First-principles data

## CdZn$_{5}$S$_{5}$Se in P3m1, #156, +2% (11$\bar{2}$0) biaxial strain, out-of-plane dimension fixed
PBE+D3 results
computed electronic band gap: 1.25 eV

## WMo2ReS8 in Pmm2, +1.2% uniaxial strain along [010]
DFT-r2SCAN results
computed electronic band gap: 0.00 eV

## AgAlH4 in I41/a, on the lattice of NaAlH4
DFT-PBEsol results
computed electronic band gap: 0.58 eV

## ordered Al$_{1.5}$Ga$_{1.5}$N$_{2}$P in Amm2, #38
DFT-r2SCAN results
computed electronic band gap: 0.00 eV